Calculated properties

Calculations on an O vacancy with added 2 H near the interface of SiO2 on Si(001) (model 2) (0.8 Å into the Si from interface 1) with TASK (remark: one site in one model; shallow levels aren't counted) yield a single stable charge state over the full range of E$_{F}$ in the Si gap of 0.00 e.